L12 Pt3Ag | optB88-vdW (remark: doubtful: it includes the strain energy of another functional's geometry) | enthalpy of formation: 0.0 eV per atom
TaSe2 [C2/m, No. 12] | r²SCAN+D3(BJ) | enthalpy of formation: -0.9 eV per atom